First-principles data

[AlMe2Cl]2 adsorbed on bare Cu(111), coverage 0.67 per nm², intact by r2SCAN+rVV10 (remark: at best metastable, as a reacted form is lower in r2SCAN+rVV10) => min. d(Cl–Cu), adsorbate Cl to surface Cu 2.72 Å, largest adsorption-induced change in Al-Cl bond length 0.027 Å